Calculated properties

compound	case	method	remark	result
Al–O bond cleavage by HCl in the aluminum silicate cluster model Al(OH)$_{2}$(H$_{2}$O)-OSi(OH)$_{3}$ in aqueous solution	extra explicit H2O: 3, etchant: 1 mol/L, preassociated, pathway: metal binds incoming ligand first	ωB97M-V/SMD//B3LYP-D4	this method missed its lab check; includes the metal's uptake of water; the metal may hold too few waters; forms with a further bridge, which can be much lower, were left out	electronic energy of the entrance-channel complex relative to the separated-reactant asymptote -117.0 kJ mol⁻¹
monoclinic hafnium(IV) oxide	S–vacancy defect pair (S$_{O}$–Vac$_{Hf}$), global-minimum configuration found for each charge state	HSE06 hybrid DFT	an unsure charge correction; not checked against measurements	Ω$_{rel}$ for q = -4 with E$_{F}$ at the valence-band maximum 8.9 Å^3; Ω$_{rel}$ for q = -4 with E$_{F}$ at the conduction-band minimum 8.7 Å^3
gaseous Bi(OtBu)	name: (tert-butoxo)bismuth	binary-encounter-Bethe (BEB) theory on G0W0 levels//ωB97X-D3(BJ)	not checked against measurements	⟨σ$_{ion}$ v⟩ for Maxwellian electrons at kT_e = 2 eV 1e-15 m³/s; ⟨σ$_{ion}$ v⟩ for Maxwellian electrons at kT_e = 3 eV 6.1e-15 m³/s; ⟨σ$_{ion}$ v⟩ for Maxwellian electrons at kT_e = 5 eV 3.2e-14 m³/s; ⟨σ$_{ion}$ v⟩ for Maxwellian electrons at kT_e = 10 eV 1.4e-13 m³/s
interstitial H near the interfaces of ZrO$_{2}$ over SiO$_{2}$ on Si(001)	depth 1.0 Å into a-ZrO$_{2}$ from the second SiO$_{2}$–ZrO$_{2}$ interface (interface 3), q = +1: 1 O neighbours, q = -1: 2 Zr neighbours	HSE06 hybrid DFT	one site in one model; one charge is only metastable; the H stays a proton, with its electrons on the stack's own atoms; not converged with the cell's size; its depth differs with its charge; this method missed its lab check	E(0/-1) − E$_{V}$, with E$_{V}$ of Si -0.90 eV; thermodynamic transition level (0/-1), energy below the conduction band minimum of Si 2.03 eV; defect level (0/-1) above E$_{V}$ of a-ZrO$_{2}$ 2.38 eV; trap level (0/-1) below E$_{C}$ of a-ZrO$_{2}$ 2.68 eV; defect level (0/-1) above E$_{V}$ of a-SiO$_{2}$ 2.95 eV; trap level (0/-1) below E$_{C}$ of a-SiO$_{2}$ 4.52 eV
4-atom Zn nanocluster on a single-layer 1T-PtSe$_{2}$ nanosheet	prior to any reaction with the substrate	rev-vdW-DF2	the same calculation in r2SCAN+rVV10 missed its lab check; the flat form isn't level	total energy difference, heaped or upright configuration minus flat-lying configuration 0.15 eV
aqueous PAA + HF oxidation of the Si–Ge bond of SiH$_{2}$(OH)–GeH$_{3}$, a SiGe cluster model	3 extra waters included explicitly, relative to the preassociated etchant at 1 M, multistep oxidation path	r2SCAN-D4/SMD//B3LYP-D4	this method missed its lab check; ωB97M-V's barriers for Ge and SiGe are far above those from measured etch rates	free energy of activation ΔG$_{act}$ (25 °C, max. rise from reactants or any prior minimum) 64.5 kJ mol⁻¹; log₁₀(k$_{TST}$/s⁻¹) per bond (25 °C, [preassociated etchant] = 1 M) 1.5
clean Si(100)-p(2×2) with buckled dimers	band of the Si-N stretch of N bonded to two C and Si (mixed with the symmetric N-C stretch of CH3 bonded to N; one mode per cell) at the reacting site after the step HfCp(NMe2)3 → Hf(C5H5)(NMe2)2* + NMe2*, cell area 1.2 nm²	r2SCAN+rVV10	the product may have lower forms	mean bond length ⟨r⟩ of the stretching bonds 1.755 Å; Cartesian spring constant between the bonded atoms along the internuclear axis 17.1 eV/Å²; contrib. of named motion to band 67 %
single Fe atom on freestanding monolayer 1H-MoSe$_{2}$ with one Mo and its six coordinating Se atoms removed	-	RPBE on r2SCAN+rVV10 geometries	the same calculation in r2SCAN+rVV10 missed its lab check; the empty opening is metastable	ΔE$_{TS}$ for atom permeation, referenced to the gas-phase atom -4.55 eV; energy relative to an adatom on the pristine sheet at the transition state for passing through -3.38 eV
a-InGaZnO (In:Ga:Zn = 2:1:1)	O atom (bonded to 2 Ga and 1 Zn; 2.93 Å from the defect) at an O vacancy with one H 2.3 Å away (charge -1; as H on metal; the missing O was bonded to 1 In, 1 Ga and 1 Zn; the metals nearest to the vacant site are Ga at 1.6 Å, In at 1.8 Å, Zn at 2.6 Å, Zn at 2.9 Å and Ga at 3.4 Å)	r2SCAN meta-GGA	such values missed their lab check; a learned potential made the glass; metals trap two of the electrons, and in HSE06 such forms are almost never as stable as charge +1	¹⁷O C_Q 4.85 MHz; EFG asymmetry parameter η 0.63
ML PtSe$_{2}$ atop polar ML CuBiP$_{2}$Se$_{6}$	√3×√3/1×1 supercell, twist angle 30°, polar layer strained to match, its polarization pointing away from PtSe$_{2}$, which is on its Cu-free side	optB86b-vdW	not checked against measurements	electric potential of the vacuum above relative to the vacuum below -0.421 V
BH/Pt(111) adsorption system	-	rev-vdW-DF2	this method missed its lab check	energy of formation from BH$_{3}$(g) and H$_{2}$(g) -2.34 eV
P(CH$_{3}$)$_{2}$ adsorbed on Al/Cu-terminated θ-CuAl$_{2}$ (101) slab	-	rev-vdW-DF2	-	shortest adsorbate-to-substrate P–Cu bond distance 2.25 Å; shortest adsorbate-to-substrate P–Al bond distance 2.35 Å; internal C-H bond length of the adsorbate 1.10 Å; internal C-P bond length of the adsorbate 1.84 Å